Computed values

crystal; space group; method; bulk modulus B [GPa]
Ag1 S2 Y4; Cmcm, No. 63; r2SCAN; 76